First-principles data

* Y5BiSb4 (Immm): r2SCAN+rVV10 minimum yttrium–antimony bond distance d_min 3.08 Å, minimum yttrium–bismuth bond distance d_min 3.10 Å
* F6KRb2Tl3 (No. 12): r²SCAN minimum potassium–fluorine bond distance d_min 2.59 Å, minimum thallium–fluorine bond distance d_min 2.66 Å, minimum rubidium–fluorine bond distance d_min 2.78 Å
* Cs2SbTl (No. 44): r2SCAN+rVV10 minimum thallium–antimony bond distance d_min 2.98 Å, dNN(Cs–Cs) 3.87 Å
* Ce2PaS6 (Immm): r²SCAN minimum protactinium–sulfur bond distance d_min 2.75 Å, minimum cerium–sulfur bond distance d_min 2.87 Å
* Ga2I4InK (No. 10): r2SCAN+rVV10 minimum gallium–iodine bond distance d_min 3.29 Å, minimum indium–iodine bond distance d_min 3.45 Å, minimum potassium–iodine bond distance d_min 3.45 Å
* LaPd2In (Pmma): r²SCAN minimum palladium–indium bond distance d_min 2.67 Å, dNN(Pd–Pd) 2.81 Å, minimum lanthanum–palladium bond distance d_min 2.90 Å
* PtRu6V5 (No. 71): r²SCAN minimum vanadium–ruthenium bond distance d_min 2.49 Å, minimum vanadium–platinum bond distance d_min 2.70 Å
* FeHfMnTi (No. 216): r²SCAN minimum hafnium–iron bond distance d_min 2.73 Å, minimum hafnium–manganese bond distance d_min 2.73 Å, minimum titanium–manganese bond distance d_min 2.73 Å
* Se2SnSr (No. 26): r2SCAN+rVV10 minimum tin–selenium bond distance d_min 2.61 Å, minimum strontium–selenium bond distance d_min 3.11 Å
* FTaTi (No. 8): r2SCAN+rVV10 minimum titanium–fluorine bond distance d_min 2.06 Å, minimum titanium–tantalum bond distance d_min 2.77 Å
* La3Sn5 (Cmcm): r²SCAN dNN(Sn–Sn) 3.04 Å, minimum lanthanum–tin bond distance d_min 3.22 Å
* RbV2MoO8 (P-1): r2SCAN+U minimum vanadium–oxygen bond distance d_min 1.61 Å, minimum molybdenum–oxygen bond distance d_min 1.89 Å, minimum rubidium–oxygen bond distance d_min 2.99 Å
* NbZn (No. 123): r²SCAN minimum niobium–zinc bond distance d_min 2.81 Å
* IrMg4Pd3 (No. 123): r²SCAN minimum magnesium–iridium bond distance d_min 2.69 Å, minimum magnesium–palladium bond distance d_min 2.69 Å
* In2O5Pb (No. 63): r²SCAN minimum indium–oxygen bond distance d_min 2.09 Å, minimum lead–oxygen bond distance d_min 2.09 Å
* tetragonal Cl6K2Sn: r2SCAN+rVV10 minimum tin–chlorine bond distance d_min 2.44 Å, minimum potassium–chlorine bond distance d_min 3.25 Å
* AlO2Tl (No. 155): r²SCAN minimum aluminum–oxygen bond distance d_min 1.76 Å, minimum thallium–oxygen bond distance d_min 2.74 Å
* MoZn3 (Pm-3m): r²SCAN minimum molybdenum–zinc bond distance d_min 2.70 Å
* AuBa2Ge4Zn3 (No. 115): r²SCAN minimum zinc–germanium bond distance d_min 2.60 Å, minimum gold–germanium bond distance d_min 2.65 Å, minimum barium–germanium bond distance d_min 3.45 Å
* CsCm2Ti2NbO10 (No. 8): r²SCAN minimum titanium–oxygen bond distance d_min 1.68 Å, minimum niobium–oxygen bond distance d_min 1.76 Å, shortest Cm–O bond length 2.36 Å, minimum cesium–oxygen bond distance d_min 3.11 Å
* C7H8FNO2S (No. 14): r2SCAN+rVV10 minimum hydrogen–nitrogen bond distance d_min 1.02 Å, minimum carbon–hydrogen bond distance d_min 1.08 Å, minimum carbon–fluorine bond distance d_min 1.35 Å, dNN(C–C) 1.38 Å, minimum oxygen–sulfur bond distance d_min 1.44 Å
* Cu2Mg2(PO4)2(OH)2·5H2O (C2/c): r2SCAN+U+rVV10 minimum hydrogen–oxygen bond distance d_min 0.97 Å, minimum phosphorus–oxygen bond distance d_min 1.52 Å, minimum copper–oxygen bond distance d_min 1.94 Å, minimum magnesium–oxygen bond distance d_min 2.04 Å
* Cr32N3 (P2/m): r²SCAN minimum chromium–nitrogen bond distance d_min 1.91 Å, dNN(Cr–Cr) 2.44 Å
* Cl8K2TlU (No. 10): r2SCAN+U minimum uranium–chlorine bond distance d_min 2.53 Å, minimum potassium–chlorine bond distance d_min 2.95 Å, minimum thallium–chlorine bond distance d_min 2.97 Å